Calculated properties

hybrid DFT (HSE06) predicts that ZnAl2Se4 (P-42m) has a calculated bandgap energy of 3.07 eV. In the lab, ZnAl2Se4 (I-4) shows a band gap of 3.5 eV (single crystal, 298 K).